Simulation summary

TM gives Al1 Ru1 Zr1 (space group Cmcm) a density of states within about 0.2 eV of the Fermi level of 0.575 states/eV per atom.
PBEsol gives La2NiCuC (space group P4/mmm) a density of states within about 0.2 eV of the Fermi level of 0.832 states/eV per atom, a shear modulus (Hill average) of 35.48 GPa, a Young's modulus (Hill average) of 94.33 GPa, an elastic constant C11 of 165.0 GPa, an elastic constant C12 of 43.65 GPa and an elastic constant C13 of 45.36 GPa.
HSE06 gives Ni1 Rh1 Ru2 (space group P2/m) (remark: doubtful: the average over energy may be far from the value at the Fermi level itself, and can even change the other way) a density of states within about 0.2 eV of the Fermi level of 0.868 states/eV per atom.
r2SCAN+SOC gives As1 Ge1 P1 Zn1 (space group R3m) (at 4 GPa) a density of states within about 0.2 eV of the Fermi level of 0.039 states/eV per atom.
r2SCAN+D3(BJ) gives HfTiTe4 (space group P2/m) a density of states within about 0.2 eV of the Fermi level of 0.323 states/eV per atom.
WC gives In1 Mg8 (space group I4/mmm) a density of states within about 0.2 eV of the Fermi level of 0.397 states/eV per atom.
r2SCAN predicts that B3 Mo1 (space group R-3m) has a density of states within about 0.2 eV of the Fermi level of 0.117 states/eV per atom, a shear modulus (Hill average) of 233.2 GPa, a Young's modulus (Hill average) of 547.3 GPa, an elastic constant C11 of 626.8 GPa, an elastic constant C12 of 101.4 GPa and an elastic constant C13 of 160.9 GPa.
HISS gives Au1 Pt1 (space group P6<sub>3</sub>/mmc) a density of states within about 0.2 eV of the Fermi level of 0.364 states/eV per atom and a mean Fermi velocity of 9.826 10⁵ m/s.
PBEsol+SOC predicts that Br6 Cu2 Mo1 (space group R-3) has a density of states within about 0.2 eV of the Fermi level of 0.495 states/eV per atom, a largest spin moment on one atom of 1.794 μB and a largest orbital moment on one atom, in size of 0.061 μB.
HSE06 predicts that Nb2 W1 Zr1 (space group Fm-3m) has a density of states within about 0.2 eV of the Fermi level of 1.151 states/eV per atom and a mean Fermi velocity of 5.516 10⁵ m/s.
WC predicts that Ag2 Ba1 Ga1 S4 (space group I-42m) has a density of states within about 0.2 eV of the Fermi level of 0.395 states/eV per atom.
PBEsol predicts that Au1 Sn2 Zr1 (space group P4/mmm) has a density of states within about 0.2 eV of the Fermi level of 0.494 states/eV per atom, a mean Fermi velocity of 5.538 10⁵ m/s, an elastic constant C11 of 116.6 GPa, an elastic constant C12 of 122.1 GPa, an elastic constant C13 of 87.31 GPa and an elastic constant C33 of 148.2 GPa.